Simulation summary

crystal; symmetry; system; theory; remark; result
ruthenium silicide RuSi; Pm-3m; under (110)[1-11] shear, all other stress components relaxed; RPBE; past the first instability in r2SCAN; "true shear stress (at 14% shear strain) 14.6 GPa; true shear stress (at 17.5% shear strain) 16.0 GPa; true shear stress (at 21% shear strain) 16.2 GPa; true shear stress (at 22.8% shear strain) 15.9 GPa; true shear stress (at 24.5% shear strain) 15.5 GPa"
dissociation of adsorbed RhCl(PF3)2 into adsorbed Rh(PF3)2 and Cl on Si-precovered Rh(211) (4.5 Si atoms per nm²); -; surface cell area 1.78 nm²; r2SCAN+rVV10//rev-vdW-DF2; "the same calculation in rev-vdW-DF2 missed its lab check on clean surfaces' barriers; a bond is so stretched that an adsorbate may be little more than its pieces; it may split as it lands; the barrier may be far too high, as the path may not begin at the reactant's lowest pose; the barrier may be far too high, as the top wasn't joined to the reactant; no saddle, as the path falls straight to the products; the slab's lower magnetic state isn't used"; energy of the proposed path's top above the adsorbed reactant 0.27 eV